Simulation summary

| Compound | Symmetry | System | Functional | Remark | Result |
|---|---|---|---|---|---|
| Mo3 Se4 Ta1 Te4 | P1, No. 1 | neutral vacant Se site (site 2 of 4), 24-atom supercell | HSE06 | - | near-Fermi-level density of states (DOS, window half-width ≈ 0.4 eV) 0.089 states/eV per atom |
| Ni1 Pt3 Se8 | R-3m, No. 166 | Br substituting for Se (next to 3 Pt), substitution level 1/32 | OFR2 | - | near-Fermi-level density of states (DOS, window half-width ≈ 0.4 eV) 0.276 states/eV per atom |
| Al2 Co1 Cu1 | Fm-3m, No. 225 | Zn substituting for Cu, substitution level 1/8 | BEEF-vdW | - | near-Fermi-level density of states (DOS, window half-width ≈ 0.4 eV) 0.533 states/eV per atom |
| Co8 Ga7 Ni1 | I4/mmm, No. 139 | closely spaced dopants | PBEsol | - | near-Fermi-level density of states (DOS, window half-width ≈ 0.4 eV) 0.795 states/eV per atom; DOS spin polarization near EF -2.98 %; total magnetization of the cell 0.796 Bohr magnetons; largest on-site spin moment 0.127 Bohr magnetons |
| Al4 La2 Mg1 Zn3 | P-4m2, No. 115 | neutral Mg-on-La antisite, 30-atom supercell | HSE06 | - | near-Fermi-level density of states (DOS, window half-width ≈ 0.4 eV) 0.295 states/eV per atom |
| Al2 Cu1 Ti6 | P-62m, No. 189 | - | r2SCAN+SOC | - | near-Fermi-level density of states (DOS, window half-width ≈ 0.4 eV) 1.019 states/eV per atom |
| Cu8In3Sn | Cm | neutral In vacancy (next to 12 Cu, 1 In and 3 Sn), 36-atom cell | PBEsol+D3(BJ) | - | near-Fermi-level density of states (DOS, window half-width ≈ 0.4 eV) 0.304 states/eV per atom |
| Si2 Ta1 | P3212, No. 153 | - | HSE06 | - | near-Fermi-level density of states (DOS, window half-width ≈ 0.4 eV) 0.247 states/eV per atom |
| Al2 Au4 Mg1 Sc1 | R-3m, No. 166 | neutral vacant Au site (next to 4 Al, 6 Au, 1 Mg and 3 Sc), 32-atom supercell | optB88-vdW | - | near-Fermi-level density of states (DOS, window half-width ≈ 0.4 eV) 0.378 states/eV per atom |
| B2 NiMn | - | W substituting for Mn, 3.7% W-doped | r²SCAN | - | near-Fermi-level density of states (DOS, window half-width ≈ 0.4 eV) 0.551 states/eV per atom; DOS spin polarization near EF -41.25 %; total magnetization of the cell 124.9 Bohr magnetons; largest on-site spin moment 3.870 Bohr magnetons |
| Cu1 Sb1 Se1 | P213, No. 198 | - | r²SCAN | - | near-Fermi-level density of states (DOS, window half-width ≈ 0.4 eV) 0.481 states/eV per atom; Voigt–Reuss–Hill shear modulus 10.50 GPa; modulus of elasticity (Hill average) 30.06 GPa; c11 76.21 GPa; c12 70.55 GPa; c44 23.16 GPa |
| La1 Mg2 Si2 | P4/mmm, No. 123 | Pb substituting for Si, substitution level 1/16 | r²SCAN | - | near-Fermi-level density of states (DOS, window half-width ≈ 0.4 eV) 0.324 states/eV per atom |
| As5 La1 | P21/m, No. 11 | - | PBEsol | - | near-Fermi-level density of states (DOS, window half-width ≈ 0.4 eV) 0.215 states/eV per atom |
| δ-AuSn | - | Si substituting for Au, substitution level 1/16 | r²SCAN | - | near-Fermi-level density of states (DOS, window half-width ≈ 0.4 eV) 0.347 states/eV per atom |
| Mo1 Nb1 Se8 Ta2 | P-6m2, No. 187 | vanadium substituting for Nb, substitution level 1/4 | r²SCAN | - | near-Fermi-level density of states (DOS, window half-width ≈ 0.4 eV) 0.287 states/eV per atom; DOS spin polarization near EF -22.09 %; total magnetization of the cell 9.717 Bohr magnetons; largest on-site spin moment 1.540 Bohr magnetons |
| Ag3 Pt1 | P-6m2, No. 187 | Mg substituting for Ag (next to 12 Ag), 8.33% Mg-doped | HSE06 | - | near-Fermi-level density of states (DOS, window half-width ≈ 0.4 eV) 0.337 states/eV per atom |
| CaAuGa6 | P4/mmm | Cd substituting for Au, 1 in 4 | PBEsol | - | near-Fermi-level density of states (DOS, window half-width ≈ 0.4 eV) 0.289 states/eV per atom |
| Co1 Si3 Zr3 | C2/m, No. 12 | - | LDA | - | near-Fermi-level density of states (DOS, window half-width ≈ 0.4 eV) 0.561 states/eV per atom |
| C4 Ti2 V1 W1 | R-3m, No. 166 | neutral vacant C site (next to 3 Ti and 3 V), 32-atom supercell | r²SCAN | - | near-Fermi-level density of states (DOS, window half-width ≈ 0.4 eV) 0.379 states/eV per atom |
| In2 Mn1 O6 Sn1 | R3, No. 146 | neutral Mn self-interstitial, 40-atom supercell | r²SCAN | - | near-Fermi-level density of states (DOS, window half-width ≈ 0.4 eV) 0.049 states/eV per atom; DOS spin polarization near EF -11.16 %; total magnetization of the cell 24.17 Bohr magnetons; largest on-site spin moment 4.297 Bohr magnetons |
| Au1 Cu4 Sn3 | Pmm2, No. 25 | Zn substituting for Au, substitution level 1/4 | SOGGA | - | near-Fermi-level density of states (DOS, window half-width ≈ 0.4 eV) 0.390 states/eV per atom |
| Ga2 Ir1 Mn2 Pt1 Rh2 | P-4m2, No. 115 | - | PBEsol | - | near-Fermi-level density of states (DOS, window half-width ≈ 0.4 eV) 0.397 states/eV per atom; DOS spin polarization near EF 34.43 %; largest on-site spin moment 3.625 Bohr magnetons |
| Eu1 Ga4 | I4/mmm, No. 139 | neutral Ga self-interstitial, 25-atom supercell | PBEsol | doubtful | near-Fermi-level density of states (DOS, window half-width ≈ 0.4 eV) 0.811 states/eV per atom |
| Al3 As8 B4 In1 | Cm, No. 8 | neutral Al-on-As antisite (site 1 of 8), 48-atom supercell | HSE12 | - | near-Fermi-level density of states (DOS, window half-width ≈ 0.4 eV) 0.058 states/eV per atom |
| Ge1 Nb2 | I4/mcm, No. 140 | - | r2SCAN+SOC | - | near-Fermi-level density of states (DOS, window half-width ≈ 0.4 eV) 0.666 states/eV per atom |
| Cu6 Ta1 Ti2 | P6/mmm, No. 191 | Li substituting for Cu, 5.56% Li-doped | HSE06 | - | near-Fermi-level density of states (DOS, window half-width ≈ 0.4 eV) 0.456 states/eV per atom |
| Pt1 Si2 | Fm-3m, No. 225 | - | TM | - | near-Fermi-level density of states (DOS, window half-width ≈ 0.4 eV) 0.324 states/eV per atom |
| α-Ta2C | - | - | r²SCAN | - | near-Fermi-level density of states (DOS, window half-width ≈ 0.4 eV) 0.231 states/eV per atom |
| Ca1 La9 Y2 | P4/mmm, No. 123 | neutral vacant Y site, 24-atom supercell | r²SCAN | - | near-Fermi-level density of states (DOS, window half-width ≈ 0.4 eV) 1.426 states/eV per atom |
| Ru1 Y8 | P-62m, No. 189 | neutral interstitial He, 27-atom supercell | PBEsol | - | near-Fermi-level density of states (DOS, window half-width ≈ 0.4 eV) 1.187 states/eV per atom |
| Pt8 Ti1 | I4/mmm, No. 139 | Lu substituting for Pt (next to 10 Pt and 2 Ti), substitution level 1/24 | HISS | - | near-Fermi-level density of states (DOS, window half-width ≈ 0.4 eV) 0.535 states/eV per atom |
| MnCu2Ga | P4/mmm | neutral Cu-on-Ga antisite, 32-atom cell | r2SCAN+rVV10 | - | near-Fermi-level density of states (DOS, window half-width ≈ 0.4 eV) 0.376 states/eV per atom; DOS spin polarization near EF -1.27 %; total magnetization of the cell 1.156 Bohr magnetons; largest on-site spin moment 3.777 Bohr magnetons |